{"compound": "ScHf₂Pt₂", "space_group": "P4/mbm", "system": "neutral V_Pt, 30-atom host supercell, chemical potentials taken from the elemental phases", "method": "revTPSS", "remark": "doubtful: it includes the strain energy of another functional's geometry", "ΔE_f [eV]": 3.6}
{"compound": "La₂PbCl₂", "space_group": "P3̄m1", "system": "neutral V_Pb, 30-atom host supercell, chemical potentials taken from the elemental phases", "method": "r2SCAN+rVV10", "ΔE_f [eV]": 3.6}
{"compound": "Ca₂Zn₇Al", "space_group": "P4̄m2", "system": "neutral V_Zn (site 3 of 5), 30-atom host supercell, chemical potentials taken from the elemental phases", "method": "r²SCAN", "ΔE_f [eV]": 1.4}
{"compound": "Mg₁₄NiSn", "space_group": "Amm2", "system": "neutral Snᵢ, 32-atom host supercell, chemical potentials taken from the elemental phases", "method": "WC", "remark": "doubtful: it includes the strain energy of another functional's geometry", "ΔE_f [eV]": -0.4}
{"compound": "RbO₈", "space_group": "P4/mmm", "system": "neutral V_O, supercell size: 36 atoms, chemical potential limit: O-rich", "method": "r2SCAN+D4", "ΔE_f [eV]": 1.3}
{"compound": "LaAu₄AgGa₂", "space_group": "R3̄m", "system": "neutral Ga_Ag, 32-atom host supercell, chemical potentials taken from the elemental phases", "method": "r2SCAN+D3(BJ)", "remark": "doubtful", "ΔE_f [eV]": -0.2}
{"compound": "CdZnS₂", "space_group": "F4̄3m", "system": "neutral V_S (next to 4 Cd), 32-atom host supercell, chemical potentials taken from the elemental phases", "method": "PBEsol", "ΔE_f [eV]": 1.8}
{"compound": "NaAsS₂", "space_group": "Cc", "system": "neutral As_Na, 32-atom host supercell, chemical potentials taken from the elemental phases", "method": "mBEEF", "remark": "doubtful: it includes the strain energy of another functional's geometry", "ΔE_f [eV]": 3.9}
{"compound": "MgNiSi3", "space_group": "I4mm", "system": "neutral Si vacancy (5-fold site), 25-atom cell, from the pure elements", "method": "revTPSS", "remark": "doubtful: it includes the strain energy of another functional's geometry", "ΔE_f [eV]": 1.5}
{"compound": "TaMoCo5Al", "space_group": "Amm2", "system": "neutral Co vacancy (site 3 of 3), 32-atom cell, from the pure elements", "method": "HSE06", "remark": "doubtful: it includes the strain energy of another functional's geometry", "ΔE_f [eV]": 0.0}
{"compound": "CdZn6Te7", "space_group": "R3m", "system": "neutral Zn vacancy (site 5 of 6), 42-atom cell, from the pure elements", "method": "HSE06", "remark": "doubtful: it includes the strain energy of another functional's geometry", "ΔE_f [eV]": 3.2}
{"compound": "Ta₃Ru₂Al", "space_group": "P4/mmm", "system": "neutral V_Ta (next to 4 Al, 4 Ru and 4 Ta), 24-atom host supercell, chemical potentials taken from the elemental phases", "method": "PET-OMat-S (machine-learned potential)", "ΔE_f [eV]": 2.0}
{"compound": "Zr₂Ta₂AlC₃", "space_group": "P3m1", "system": "neutral V_Al (next to 6 Al and 6 Zr), 48-atom host supercell, chemical potentials taken from the elemental phases", "method": "r2SCAN+SOC", "ΔE_f [eV]": 3.2}
{"compound": "ScAlN₂", "space_group": "Cm", "system": "neutral V_N (site 1 of 6), 36-atom host supercell, chemical potentials taken from the elemental phases", "method": "SCAN", "remark": "doubtful: it includes the strain energy of another functional's geometry", "ΔE_f [eV]": 4.5}
{"compound": "TiIr₂In", "space_group": "P4/mmm", "system": "neutral V_Ti, 32-atom host supercell, chemical potentials taken from the elemental phases", "method": "SevenNet-l3i5 (machine-learned potential)", "ΔE_f [eV]": 3.5}
{"compound": "Zr₂NiAl₈", "space_group": "P4/mmm", "system": "neutral V_Al (site 3 of 3), 44-atom host supercell, chemical potentials taken from the elemental phases", "method": "PBEsol", "remark": "doubtful", "ΔE_f [eV]": 1.4}
{"compound": "Fe2Pt3Ni3", "space_group": "F222", "system": "neutral Pt vacancy (next to 4 Fe, 6 Ni and 2 Pt), 32-atom cell, from the pure elements", "method": "WC", "remark": "doubtful: it includes the strain energy of another functional's geometry", "ΔE_f [eV]": 2.7}
{"compound": "In₂Ga₃P₃Sb₂", "space_group": "Cm", "system": "neutral Sb_Ga (next to 4 P), 30-atom host supercell, chemical potentials taken from the elemental phases", "method": "r²SCAN", "ΔE_f [eV]": 1.7}
{"compound": "VW₃Se₈", "space_group": "Pmm2", "system": "neutral v_W (site 3 of 3), 24-atom host supercell, chemical potentials taken from the elemental phases", "method": "rev-vdW-DF2", "ΔE_f [eV]": 4.6}
{"compound": "Zn₄SSe₃", "space_group": "Cm", "system": "neutral S_Se (site 2 of 3), 32-atom host supercell, chemical potentials taken from the elemental phases", "method": "PBEsol", "ΔE_f [eV]": -0.3}
{"compound": "Ti2Ni2Cu2InAl", "space_group": "P-4m2", "system": "neutral Ti vacancy (14-fold site), 32-atom cell, from the pure elements", "method": "SG4", "remark": "doubtful: it includes the strain energy of another functional's geometry", "ΔE_f [eV]": 2.4}
{"compound": "Zr₄GaSnN₂", "space_group": "P6̄m2", "system": "neutral Zrᵢ, 32-atom host supercell, chemical potentials taken from the elemental phases", "method": "r²SCAN", "remark": "doubtful", "ΔE_f [eV]": 1.6}
{"compound": "UAsTe", "space_group": "P4/nmm", "system": "neutral U vacancy, 24-atom cell, from the pure elements", "method": "HSE06", "remark": "doubtful: it includes the strain energy of another functional's geometry", "ΔE_f [eV]": 3.5}
{"compound": "HfSn₃S₇Se", "space_group": "Cm", "system": "neutral Se_Sn (next to 5 S and 1 Se), 24-atom host supercell, chemical potentials taken from the elemental phases", "method": "HSE06+D3(BJ)", "remark": "doubtful: it includes the strain energy of another functional's geometry", "ΔE_f [eV]": 2.7}
{"compound": "TiHfTaSe6", "space_group": "P1", "system": "neutral Se vacancy (next to 2 Hf and 1 Ta), 36-atom cell, from the pure elements", "method": "r2SCAN+D3(BJ)", "ΔE_f [eV]": 3.0}
{"compound": "Ca₂LaCu₄Ga₂", "space_group": "C2/m", "system": "neutral V_Cu (10-fold site), 27-atom host supercell, chemical potentials taken from the elemental phases", "method": "r2SCAN+rVV10", "ΔE_f [eV]": 0.6}
{"compound": "La₅Ge₂Sb", "space_group": "Fmmm", "system": "neutral Geᵢ, 32-atom host supercell, chemical potentials taken from the elemental phases", "method": "SOGGA", "remark": "doubtful: it includes the strain energy of another functional's geometry", "ΔE_f [eV]": -0.7}
{"compound": "TiNb₃C₃", "space_group": "R3m", "system": "neutral V_Ti, 28-atom host supercell, chemical potentials taken from the elemental phases", "method": "PET-OMat-S (machine-learned potential)", "ΔE_f [eV]": 4.6}
{"compound": "Sr₄Ti₄O₁₁", "space_group": "Pmm2", "system": "neutral V_Sr (site 1 of 4), 38-atom host supercell, chemical potentials taken from the elemental phases", "method": "MACE-MPA-0 (machine-learned potential)", "remark": "doubtful", "ΔE_f [eV]": 2.4}
{"compound": "La4IrSe2S", "space_group": "P2/m", "system": "neutral Ir vacancy, 32-atom cell, from the pure elements", "method": "r2SCAN+D3(BJ)-ATM", "ΔE_f [eV]": 2.0}
{"compound": "AgCu₄In", "space_group": "F4̄3m", "system": "neutral Cu_Ag, 24-atom host supercell, chemical potentials taken from the elemental phases", "method": "r²SCAN", "ΔE_f [eV]": 0.3}
{"compound": "tellurium tetrabromide", "space_group": "C2/c", "system": "neutral V_Br (2-fold site), supercell size: 30 atoms, chemical potential limit: Te-rich", "method": "HSE06+D3(BJ)", "remark": "doubtful: it includes the strain energy of another functional's geometry", "ΔE_f [eV]": 1.1}